Computed values

Within r²SCAN, Hf2NbNi (space group P4/mmm) is found to have a width of the energy range where the principal components of Re ε differ in sign of 0.00 eV and a ⟨ε2^inter⟩ (800–2500 nm) of 60. Within r2SCAN+rVV10, GaRhCaSr (space group R3m) is found to have a width of the energy range where the principal components of Re ε differ in sign of 0.00 eV and a ⟨ε2^inter⟩ (800–2500 nm) of 22. Within r²SCAN, InCu5 (space group P4/mmm) is found to have a width of the energy range where the principal components of Re ε differ in sign of 0.00 eV and a ⟨ε2^inter⟩ (800–2500 nm) of 19. Hf4NiAs (space group I422) was studied in r²SCAN, where its width of the energy range where the principal components of Re ε differ in sign equals 0.00 eV and its ⟨ε2^inter⟩ (800–2500 nm) equals 47. Al9Pt2Mg (space group I41/amd) was studied in r²SCAN, where its width of the energy range where the principal components of Re ε differ in sign equals 0.00 eV and its ⟨ε2^inter⟩ (800–2500 nm) equals 70. Al4Au3IrLa2 (space group P-4m2) was studied in r²SCAN, where its width of the energy range where the principal components of Re ε differ in sign equals 0.00 eV and its ⟨ε2^inter⟩ (800–2500 nm) equals 37. Within r²SCAN, Ga3AuSr (space group I4mm) is found to have a width of the energy range where the principal components of Re ε differ in sign of 0.00 eV and a ⟨ε2^inter⟩ (800–2500 nm) of 27. Within r²SCAN, D022-ordered Ni3Cr is found to have a width of the energy range where the principal components of Re ε differ in sign of 0.00 eV and a ⟨ε2^inter⟩ (800–2500 nm) of 57. V5CP2 (space group Pbam) was studied in r²SCAN, where its width of the energy range where the principal components of Re ε differ in sign equals 0.00 eV and its ⟨ε2^inter⟩ (800–2500 nm) equals 53. Within r²SCAN, YFe2Ge2 (space group I4/mmm) is found to have a width of the energy range where the principal components of Re ε differ in sign of 0.00 eV and a ⟨ε2^inter⟩ (800–2500 nm) of 26. Within r²SCAN, Al3Au4Cu4 (space group I4/mmm) is found to have a width of the energy range where the principal components of Re ε differ in sign of 0.00 eV and a ⟨ε2^inter⟩ (800–2500 nm) of 48. Within r²SCAN, HfZr9In2 (space group P4/mmm) is found to have a width of the energy range where the principal components of Re ε differ in sign of 0.00 eV and a ⟨ε2^inter⟩ (800–2500 nm) of 56.